compound; space group; case; method; remark; result
cubic AgIn; No. 221; fixed AgCd cell; PET-OMAD-S (machine-learned potential); -; "elastic stiffness coefficient c11 98.02 GPa; elastic stiffness coefficient c12 117.3 GPa; elastic stiffness coefficient c44 14.90 GPa"
cubic NiAl2; No. 225; -; EAM (force field); -; "elastic stiffness coefficient c11 122.0 GPa; elastic stiffness coefficient c12 81.54 GPa; elastic stiffness coefficient c44 -4.31 GPa"
cubic Li2O; No. 224; -; GGA-PBEsol; doubtful: the cell is unstable against strain in DFT; "elastic stiffness coefficient c11 47.55 GPa; elastic stiffness coefficient c12 56.25 GPa; elastic stiffness coefficient c44 31.78 GPa"
rock-salt WC; -; -; SevenNet-0 (machine-learned potential); -; "elastic stiffness coefficient c11 381.9 GPa; elastic stiffness coefficient c12 326.3 GPa; elastic stiffness coefficient c44 -42.63 GPa"
antiperovskite Fe3ZnC; -; -; GGA-PBEsol; doubtful; "elastic stiffness coefficient c11 468.2 GPa; elastic stiffness coefficient c12 128.1 GPa; Voigt-Reuss-Hill Poisson ratio ν_VRH 0.291; polycrystalline longitudinal sound velocity 7.150 km/s"
rhombohedral MgPbSe2; No. 160; -; GGA-PBEsol; doubtful: the cell is unstable against strain in DFT; "elastic stiffness coefficient c11 40.42 GPa; elastic stiffness coefficient c12 33.26 GPa; elastic stiffness coefficient c13 28.71 GPa; elastic stiffness coefficient c33 61.61 GPa; elastic stiffness coefficient c44 -17.60 GPa"
cubic Au; No. 229; -; CHGNet 0.3.0 (machine-learned potential); -; "elastic stiffness coefficient c11 122.5 GPa; elastic stiffness coefficient c12 130.1 GPa; elastic stiffness coefficient c44 0.51 GPa"
hexagonal Na3Bi; No. 194; -; CHGNet 0.3.0 (machine-learned potential); -; "elastic stiffness coefficient c11 12.39 GPa; elastic stiffness coefficient c12 15.68 GPa; elastic stiffness coefficient c13 6.86 GPa; elastic stiffness coefficient c33 21.90 GPa; elastic stiffness coefficient c44 2.42 GPa"